DFT results

1. monoclinic InSr₂F₇ [P2₁/c, No. 14]: r2SCAN static dielectric constant 8.0
2. tetragonal ZnPr₂BaO₅ [I4/mcm, No. 140]: r2SCAN static dielectric constant 24.7
3. monoclinic AuCuF₅ [C2/c, No. 15]: r2SCAN+rVV10 and HSE06 static dielectric constant 5.3
4. orthorhombic potassium nickel phosphate [Pna2₁, No. 33]: r2SCAN+U and HSE06 static dielectric constant 5.7
5. AgAlSiO4 [I-4]: r2SCAN static dielectric constant 6.1
6. rhombohedral Sn₂CaN₂ [R-3m, No. 166]: r2SCAN and r2SCAN+rVV10 static dielectric constant 16.5
7. tetragonal Tl₆SBr₄ [P4/mnc, No. 128]: r2SCAN and r2SCAN+rVV10 static dielectric constant 19.9
8. Al2Se2S [Imm2]: r2SCAN and r2SCAN+rVV10 static dielectric constant 7.8
9. rhombohedral WMnO₃ [R-3, No. 148]: r2SCAN+U and HSE06 static dielectric constant 22.0
10. monoclinic As₂Se₂S [C2/m, No. 12]: r2SCAN and r2SCAN+rVV10 static dielectric constant 74.0
11. monoclinic MnBiSe₂I [C2/m, No. 12]: r2SCAN+rVV10 and PBEsol+U static dielectric constant 31.3
12. tetragonal praseodymium vanadate [I4₁/amd, No. 141]: r2SCAN static dielectric constant 10.5
13. rhombohedral AlSc₃O₆ [R-3, No. 148]: r2SCAN static dielectric constant 13.2
14. rhombohedral Pt₃PdS₈ [R-3m, No. 166]: r2SCAN and r2SCAN+rVV10 static dielectric constant 13.8
15. trigonal CaSb₄Te₇ [P-3m1, No. 164]: r2SCAN and r2SCAN+rVV10 static dielectric constant 95.4
16. CaIn2SnO6 [R3]: r2SCAN static dielectric constant 11.3
17. tetragonal UBa₂S₆ [P4₂/nmc, No. 137]: r2SCAN+rVV10 and HSE06 static dielectric constant 16.5
18. orthorhombic lead chloroiodide [Pnma, No. 62]: r2SCAN and r2SCAN+rVV10 static dielectric constant 68.4
19. 15R-zinc(II) sulfide: r2SCAN static dielectric constant 8.4 [experimental value: ZnS (phase not stated): static permittivity 8.4 (radar frequency)]
20. M-erbium orthotantalate: r2SCAN static dielectric constant 18.6
21. trigonal MgSb₄Se₇ [P-3m1, No. 164]: r2SCAN and r2SCAN+rVV10 static dielectric constant 86.8
22. monoclinic IrSbS₄ [C2/m, No. 12]: r2SCAN and r2SCAN+rVV10 static dielectric constant 14.0
23. triclinic C₈H₁₀MnN₁₂ [P-1, No. 2]: r2SCAN+rVV10 and HSE06 static dielectric constant 4.2
24. monoclinic WHoO₄Cl [C2/m, No. 12]: r2SCAN static dielectric constant 8.6
25. orthorhombic VTi₂O₆ [Pnnm, No. 58]: r2SCAN+U and HSE06 static dielectric constant 160.0
26. monoclinic CrMnSbF₆ [C2/c, No. 15]: r2SCAN+U and HSE06 static dielectric constant 12.3
27. monoclinic CuTl₂AsO₄ [P2₁, No. 4]: r2SCAN static dielectric constant 14.9
28. CaScF5 [C2/c]: r2SCAN static dielectric constant 7.9
29. tetragonal BiCa₄SbO [I4mm, No. 107]: r2SCAN and r2SCAN+rVV10 static dielectric constant 19.4
30. cubic mercury(II) fluoride [Fm-3m, No. 225]: r2SCAN static dielectric constant 10.6
31. trigonal PtP₂O₆F₂ [P-3, No. 147]: r2SCAN and r2SCAN+rVV10 static dielectric constant 4.9
32. olivine manganese(II) orthogermanate: r2SCAN+U and HSE06 static dielectric constant 10.0